DFT results

r2SCAN ΔSCF run on zinc-blende ZnS in F-43m, Ag on Zn's site next to interstitial H, charge 0, atom: S with 1 H at 1.37 Å and 3 Zn at 2.39 Å, 1.4 Å from the defect (remark: such values missed their lab check, which had only other elements) finished: S 2p XPS chemical shift relative to the defect-free host = 1.00 eV, initial-state component of the sulfur 2p XPS chemical shift, referenced to the defect-free host = 0.86 eV, final-state relaxation contribution to the S 2p BE shift from the perfect-lattice value = 0.14 eV